zirconyl carbonate (P2$_{1}$/m) / r2SCAN+rVV10 / computed band gap 4.09 eV